Task: estimate the LAK with a full core hole on r2SCAN geometries result for an O atom (neighbours Ga at 1.84 Å (which has 4 O), Ga at 1.84 Å (4 O), Zn at 1.93 Å (4 O)) in low-density amorphous structure of InGaZnO₄ at 5.53 grams per cubic centimetre (defect-free, quenched sample 3, 1 eV broadening, energy scale calibrated to ZnO's measured peak) (remark: not checked against measurements; a learned potential made the glass).
Answer: X-ray absorption cross-section σ at O K-edge peak 1 of 4 1.08 Mb, absolute height of the 2nd of 4 peaks in the oxygen K-edge absorption spectrum 0.76 Mb, O K-edge absorption cross section at the 3rd of 4 peaks 0.52 Mb and O K-edge NEXAFS peak height (absolute cross section, 4th of 4 peaks) 0.43 Mb

Task: estimate the ωB97X-D3(BJ) result for gaseous SiCl3(OAc)⁺ (doublet, cation of: (acetato)trichlorosilane).
Answer: highest Cl Hirshfeld spin population 0.25 and Hirshfeld spin population on the acetato ligand 0.74

Task: estimate the HSE06 on r2SCAN+rVV10 geometries result for the (B_Al + Sc_Al) pair at the 180° (213̄0) DW in wz-AlN (an IDB* with a kink every 2½ cells, whose step moves those kinks, charge 0, defect at (0.333, 0.667, 0) and (-0.333, 0.333, -0.5) of the non-polar parent's cell, one defect per 82 Å² of wall) (remark: not checked against measurements).
Answer: ΔE_barrier for the DW to pass the defect, overall, easier direction 1.170 eV, overall energy barrier for the domain wall to pass the defect, harder direction 1.305 eV and ΔE‡ for motion of the undefected domain wall, same area of wall 1.011 eV

Q: What does LAK on r2SCAN geometries give for Si3Ge (P-4m2) with Al on 1.04% of the Si sites (3.8×10²⁰ cm⁻³) (ordered alloy, periodic array of neutral dopants, site beside 2 Si and 2 Ge, at the undoped r2SCAN lattice, site symmetry mm2, no spin-orbit coupling) (remark: not checked against measurements; another form is close in energy, and other methods may prefer it)?
A: The energy of the conduction valley at 0.33 of the way from Γ to Z relative to the band edge (undoped host) is 0.156 eV and the change on doping in the energy of the conduction valley at 0.33 of the way from Γ to Z relative to the band edge is 0.002 eV.

Q: What does rev-vdW-DF2 give for an adlayer of atomic N on Mo/Si-terminated tetragonal MoSi2(110) (1.25 nm² cell) (remark: not checked against measurements; the surface itself rearranges; lies above a mixture of thinner and denser layers in rev-vdW-DF2; may be far too high, as forms that rebuild the surface were set aside)?
A: The mean energy of formation per adsorbate from N₂(g) at 12.8 per nm² is -0.40 eV.

Task: estimate the r²SCAN result for Cᵢ in Al1 Co1 (Pm3̄m) (under 1 bar each of CH4 and H2, if no compound forms) (remark: not checked against measurements; run without spin, though r2SCAN would give the crystal moments).
Answer: base-10 logarithm of the solid solubility of carbon at 100 °C in atoms per matrix atom -58.7, base-10 logarithm of the solid solubility of carbon at 400 °C in atoms per matrix atom -30.2 and base-10 logarithm of the solid solubility of carbon at 800 °C in atoms per matrix atom -16.7

Task: estimate the PBEsol (partly with r2SCAN force constants) + T-matrix and Boltzmann transport result for I_As in As1 Ga1 (charge +2, no free-carrier scattering, 1e20 defects/cm³) (remark: the same calculation in r2SCAN missed its lab check on dopants that give free carriers; the defect's scattering is probably a little low).
Answer: lattice contribution to the thermal conductivity at 200 K 28.0 W m-1 K-1, lattice contribution to the thermal conductivity at 400 K 15.9 W m-1 K-1 and lattice contribution to the thermal conductivity at 600 K 11.1 W m-1 K-1

Task: estimate the rev-vdW-DF2 result for Mo(CH₃NCH₂)(a) → Mo(a) + CH₃NCH₂(a) on the (111) face of molybdenum (remark: this method missed its lab check).
Answer: reaction barrier measured from the adsorbed reactant 0.65 eV

Task: estimate the transition-state theory on r2SCAN+rVV10 result for the reaction HfCp2Me2 → C12H15Hf* + H* (by C-H scission; HfCp2Me2 = bis(cyclopentadienyl)dimethylhafnium) on clean (001) surface of C54-type TiSi₂ (1.57 nm² cell, gas at 10 Pa) (remark: this method missed its lab check on sticking probabilities; a lower, reacted state exists; other bonds change too; the slab has a lower form).
Answer: log k_b (base 10, backward reaction, s⁻¹) at 250 °C 12.3

Q: What does harmonic transition-state theory on r2SCAN+rVV10//rev-vdW-DF2 give for the reaction Ti(CH3CH(CH2)CH3)(N(CH3)2)2Cl* → Ti(CH3C(CH2)CH3)(N(CH3)2)2Cl* + H* on Al-terminated γ-TiAl(110) (remark: the same calculation in rev-vdW-DF2 missed its lab check on barriers; the slab's lower magnetic state isn't used; further bonds break past the saddle)?
A: The log10 of the forward rate constant in s⁻¹ at 200 °C is 1.0, the log10 of the forward rate constant in s⁻¹ at 300 °C is 3.1, the log10 of the forward rate constant in s⁻¹ at 400 °C is 4.7 and the log10 of the backward rate constant in site⁻¹ s⁻¹ at 300 °C and unit coverages is 3.4.

Q: What does one-shot HSE06 on r2SCAN+rVV10 orbitals and geometries give for a free-standing ZrO₂ slab (parent phase: tetragonal P42/nmc, orientation: (110), cation layers: 6) (indexed on a 3.6 × 3.6 × 5.2 Å cell, with 2 × (O replaced by NH) on each face per 26 Å² cell) (remark: this method missed its lab check; it may have no barrier to the lower form; sensitive to the arrangement of H; only metastable; the k-mesh can miss a band edge)?
A: The ionization energy from the bulk VBM averaged over both surfaces is 6.91 eV.

Task: estimate the LDA result for Ca-substituted polar orthorhombic Hf₀.₅Zr₀.₅O₂ with Ca on 3.12% of cation sites and 1.56% of the O sites vacant to compensate it (clamped to the polar phase's (001) plane at +1% biaxial strain, in its own lowest orientation, one quasi-random Zr16Hf15CaO63 cell) (remark: not checked against measurements).
Answer: energy above the polar Pca2_1 film -5.3 meV per formula unit

Task: estimate the harmonic transition-state theory on optB88-vdW//rev-vdW-DF2 result for OOH(ads) → O₂(ads) + H(ads) on the W(110) surface (remark: the same calculation in rev-vdW-DF2 missed its lab check on barriers; only an estimate, as no saddle converged).
Answer: log10 of the forward rate constant in s⁻¹ at 200 °C 10.8, log10 of the forward rate constant in s⁻¹ at 300 °C 11.2 and log10 of the forward rate constant in s⁻¹ at 400 °C 11.4

Task: estimate the r2SCAN on HSE06 geometries result for the O_N–Hᵢ complex in Al1 N1 (charge +1, spin 1/2, about Cs symmetry, nucleus: Al with 4 N at 1.88 to 1.90 Å, 4.01 Å from the atom with the most spin) (remark: this charge is never the stable one; the isotropic part lacks core polarization).
Answer: ²⁷Al Fermi contact coupling A_iso 22.2 MHz and ²⁷Al anisotropic hyperfine constant b (A∥ = a + 2b) 2.21 MHz

Q: What does ωB97M-V//ωB97X-D3(BJ) give for the dissociative (e,2e) ionization of gas-phase MnH(CO)₄ to CO⁺ and neutral MnH(CO)₃ (remark: not checked against measurements; the double hybrid and the other functionals disagree; a ground state's spin is unsure)?
A: The thermochemical threshold at 0 K is 15.55 eV.

Task: estimate the RPBE//r2SCAN+rVV10 result for the etch step H(g) → H (on its neighbour Si), with the surface's Si-Si parted (the first reaction of H• near the Si-Si back bond of (*Si)2(*SiH)SiH) on (2×1)-reconstructed Si(100) carrying one H on every dimer atom (1.18 nm² cell) (remark: not checked against measurements).
Answer: ΔE_rxn (separated reactants → product) -0.87 eV

Q: What does r2SCAN+rVV10//rev-vdW-DF2 give for the bond-breaking step that turns adsorbed CH₃CHNCH₃ into adsorbed CH₃CNCH₃ plus hydrogen adatom on Al/Sc-terminated Al₃Sc(111) (remark: not checked against measurements)?
A: The reaction energy E_rxn, non-interacting separate adsorbates is -0.05 eV.

Q: What does ωB97M-V//ωB97X-D3(BJ) give for the gas-phase dissociation BH(NEt2) → BH + NEt2 (remark: not checked against measurements)?
A: The 0 K bond dissociation energy is 4.51 eV.

Q: What does r2SCAN+rVV10 give for the reaction P=O + NH3 → P(NH2)-OH of one molecule with one P=O bond in PSG with a 1:8 P:Si atomic ratio (modeled as Si₃₂P₄O₇₄) (at one 1.46 Å bond picked as typical, with the attacked P bonded to O at 1.46, O at 1.55, O at 1.57 and O at 1.58 Å, and the double bond's O to 1 P, at the transition state) (remark: the glass is a bond-switching model)?
A: The imaginary vibrational frequency with the remaining glass atoms frozen is 1275 cm⁻¹, the distance from the attacked P to the double bond's O is 1.58 Å, the P–N distance (attacked atom to the molecule's N) is 1.85 angstrom, the r(N_mol···H_transferred) is 1.34 angstrom and the distance from the double bond's O to the transferred H is 1.20 Å.

Task: estimate the r²SCAN result for F on O's site next to P on Si's site in Si2N2O (Cmc21) (charge 0, atom: F with 1 Si at 1.59 Å, part of the defect).
Answer: ground-state Bader charge of F -0.86 e

Q: What does ωB97M-V//r2SCAN+rVV10 give for the reaction N-H* + MoO2Cl2 → N-MoO2Cl* + HCl at a full inhibitor layer of butyltrihydroxysilane (bound by Si(nBu)(OH)3 + NH2* → SiC4H11O3* + NH3; 3.4 per nm²) on amorphous Si3N4 with 4.3 NH2 and 4.3 NH per nm² (1.16 nm² cell) (remark: not checked against measurements; its edge-sharing tetrahedra may be unusually reactive; one patch of a glass that a learned potential made; other bonds change too; the slab has a lower form)?
A: The energy of the adsorbed products relative to the separated reactants is 0.73 eV.

Q: What does r2SCAN+rVV10 give for the reaction O-H* + W(NtBu)2(NMe2)2 → O-W(NtBu)2(NMe2)* + HNMe2 (first ligand exchange) on hydroxylated α-Al₂O₃(0001) with 15.3 bridging OH/nm² (1.37 nm² cell) (remark: other bonds change too)?
A: The zero-point energy correction to the reaction energy from the separated reactants to the separated products is -0.01 eV.

Q: What does PBEsol + Boltzmann transport with a constant mean free path give for Bi3 Sr1 (Pm3̄m) (r2SCAN structure) (remark: the same calculation in r2SCAN missed its lab check; without dispersion, so weakly bound layers or chains may lie too far apart)?
A: The ordinary R_H at 295 K (low-field limit, negative if electron-like) is 1.46 ×10⁻¹⁰ m³/C.

Task: estimate the optB88-vdW//rev-vdW-DF2 result for Ru(tmm)(CO)3 adsorbed on Ru(10-11) (tmm: trimethylenemethane) (remark: the same calculation in rev-vdW-DF2 missed its lab check on binding energies).
Answer: ΔG_ads (harmonic approximation, 200 °C, 10 Pa) -2.60 eV, ΔG_ads (harmonic approximation, 300 °C, 10 Pa) -2.29 eV and ΔG_ads (harmonic approximation, 400 °C, 10 Pa) -1.98 eV

Task: estimate the HSE06 on r2SCAN geometries result for an H on metal at interstitial H (charge -1) in amorphous InGaO_x (In/Ga = 1/2) (remark: such values missed their lab check, which had only other elements; a learned potential made the glass; some sites include a lasting rearrangement of the glass; most sites probably have a lower form).
Answer: mean abs(C_Q) for ²H over 8 sites 0.078 MHz, min abs(C_Q) for ²H over 8 sites 0.057 MHz, maximum magnitude of the ²H quadrupolar coupling constant C_Q over 8 sites 0.090 MHz and 1σ scatter of absolute ²H C_Q values over 8 sites 0.011 MHz

Q: What does RPBE//rev-vdW-DF2 give for a (101)-oriented Ni1 Si1 surface (Pnma) (outer planes as cut: Si/Si/Ni2/Ni at depths of 0.0/0.6/0.8/2.2 Å, axes: 5.2 × 3.4 × 5.6 Å) (remark: not checked against measurements)?
A: The WF is 4.86 eV.
Measurements on Ni1 Si1 (Pnma) find a work function of 4.82 eV.

Q: What does optB88-vdW//rev-vdW-DF2 give for dissociation of adsorbed N₂ into 2 adsorbed N atoms on Al/Ir-terminated IrAl(110) (remark: the same calculation in rev-vdW-DF2 missed its lab check; a much lower path may exist)?
A: The reaction barrier measured from the adsorbed reactant is 2.84 eV and the E_TS relative to the gas-phase reactant is 2.29 eV.

Task: estimate the r2SCAN-D4//ωB97X-D3(BJ) result for the gas-phase dissociative ionization e⁻ + Nb(O)Me3 → NbMe3 + O⁺ + 2 e⁻ (remark: not checked against measurements).
Answer: thermochemical threshold at 0 K 21.85 eV

Q: What does scalar-relativistic PBE0 give for a free pair of neutral calcium and nickel atoms (lowest electronic state found, head-on collision, by centre-of-mass energy) (remark: not checked against measurements)?
A: The turning-point distance for a collision energy of 1000 eV is 0.507 angstrom and the turning-point distance for a collision energy of 3000 eV is 0.3394 angstrom.

Task: estimate the r2SCAN-D4//ωB97X-D3(BJ) result for the gas-phase dissociative electron attachment e⁻ + ZnCl(iPr-amd) → Zn(iPr-amd) + Cl⁻ (iPr-amd: N,N'-diisopropylacetamidinato) (remark: not checked against measurements).
Answer: thermochemical threshold at 0 K 1.09 eV

Q: What does r²SCAN give for the Σ31 (651)[-111] symmetric tilt grain boundary in fcc Al (remark: this method missed its lab check)?
A: The excess energy of the grain boundary per unit area is 0.545 J/m^2 and the areal excess volume is 0.33 angstrom.

Q: What does r2SCAN on r2SCAN+rVV10 geometries give for a free-standing HfO₂ slab (parent phase: tetragonal P42/nmc, orientation: (101), cation layers: 6) (indexed on a 3.6 × 3.6 × 5.2 Å cell, bare, doped with 1 N for O and 1 F for O per 45 Å² cell, dopants in the outermost cation layer) (remark: the same calculation in r2SCAN+rVV10 missed its lab check; the doped film is only metastable; the doped film is only metastable with the dopants in the middle)?
A: The segregation energy relative to the middle of the film (negative if favorable) is -0.916 eV per N.